Calculations on Li₂ZnSiS₄ (Pc) (NM calculation) with r2SCAN+rVV10 yield a V/N of 19 Å3/atom.
Calculations on HfNb₁₂O₂₉ (I-4m2) (wavelength: 633, thickness: 10) with DFT-r2SCAN yield a color coordinate a* of 3, a yellowness (b*) of -10, a chroma in the L*a*b* color space of 11, a solar absorptance of a flat surface of 66 %, a visible light transmittance of a film 10 nm thick of 89 % and a width of the spectral range with hyperbolic behavior of 1.18 eV.
With Meep, on r2SCAN with the gap of HSE06, we obtain for Ba(O2)3 (C2/c) an ER of the wire-grid polarizer (WGP) at 193 nm of 8.8 dB and a TM transmittance of the wire-grid polarizer at 193 nm of 58 %.
With Boltzmann equation in PET-OMat, on a structure that the potential relaxed and DFT didn't, we obtain for SrCaCo2N2 (Pmmm) (temperature: 300) an average phonon linewidth as a percentage of frequency at room temperature from a BTE calculation with a machine learning potential (MLP) of 0.97 %, a coherence (tunnelling) conductivity normalised to total κ_L at room temperature (BTE, MLIP force constants) of 0.60 %, a four-phonon scattering fraction for heat-carrying phonons at room temperature (BTE, MLIP) of 12.0 % and a thermal-conductivity-weighted median phonon mean free path at room temperature from the BTE with a machine-learning interatomic potential of 38.7 nm.